Computed values

MgIn2TiO6 in R3, no. 146; DD-PBE0; theoretical band-gap energy: 4.86 eV
V2Fe in C2/c, on the lattice of Mn2Fe; HSE06 hybrid DFT; theoretical band-gap energy: 0.00 eV
CdZn4O5 in R3m, no. 160, (0001)-plane biaxial strain: +1%; HSE06 hybrid DFT; theoretical band-gap energy: 1.76 eV
Sr2AuCu in Fm-3m, no. 225; HSE06 hybrid DFT; theoretical band-gap energy: 0.00 eV
InGa6As5Sb2 in Imm2, no. 44; r2SCAN meta-GGA (remark: doubtful: the gap is so narrow that the bands may be crossed or inverted); theoretical band-gap energy: 0.14 eV
ZnSiF6 in Fm-3m, no. 225; HSE06 hybrid DFT; theoretical band-gap energy: 8.26 eV
Li2HgSnSeTe3 in Cm, +2.4% uniaxial strain along [010], other dimensions held; GW (G₀W₀@r2SCAN); theoretical band-gap energy: 1.38 eV
Ba2IrCu in R3m, no. 160; rSCAN; theoretical band-gap energy: 0.00 eV
Li2AgSn in F-43m; HSE06 hybrid DFT; theoretical band-gap energy: 0.00 eV
CaFe2Si2 in I4/mmm, +1% uniaxial strain along [100]; HSE06 hybrid DFT; theoretical band-gap energy: 0.00 eV
alpha-HgS, (0001)-plane biaxial strain: +2%; r2SCAN+D3(BJ) (remark: doubtful: two programs disagree under rev-vdW-DF2); theoretical band-gap energy: 1.81 eV; vs experiment: unstrained HgS (P3121): band gap = 2.0 eV (red form)
TiNbAl in Imm2, no. 44; HSE06 hybrid DFT; theoretical band-gap energy: 0.00 eV
Sr3PbO4 in Pm-3m, no. 221, at the lattice parameters of Sr3CaO4; sX-LDA; theoretical band-gap energy: 1.66 eV
GaAlAs2 in P3m1, no. 156, (0001)-plane biaxial strain: +1%; DD-RSH-CAM; theoretical band-gap energy: 1.46 eV
GeSn2Te3 in C2/m; HISS+SOC (remark: doubtful: the gap is so narrow that the bands may be crossed or inverted); theoretical band-gap energy: 0.14 eV
CsNa2LaI6 in R3, no. 146; TASK; theoretical band-gap energy: 3.90 eV
LaFClI in R3m, no. 160, (0001)-plane biaxial strain: +0.75%; rVV10; theoretical band-gap energy: 2.72 eV
thortveitite-type Sc2Ge2O7 in C2/m, +1.5% biaxial strain in the (100) plane, other dimensions held; DSH+SOC; theoretical band-gap energy: 7.75 eV
CsRbAu2Te2Se4 in C2, no. 5, +0.5% strain applied along the [100] axis; SCAN; theoretical band-gap energy: 1.28 eV
W4Nb3Mo in Cm, no. 8; rev-vdW-DF2; theoretical band-gap energy: 0.00 eV
Zr2SSe2Te in Pm, no. 6, +2.4% strain along [001], no Poisson relaxation; HSE12; theoretical band-gap energy: 0.61 eV
Ba2MgSeO6 in Fm-3m, no. 225; DFT-LDA; theoretical band-gap energy: 0.93 eV
Ti2WZn in Fm-3m; vdW-DF2; theoretical band-gap energy: 0.00 eV
LiLuC2O6 in R-3, no. 148, +1.6% strain applied along the [0001] axis; r2SCAN meta-GGA; theoretical band-gap energy: 5.23 eV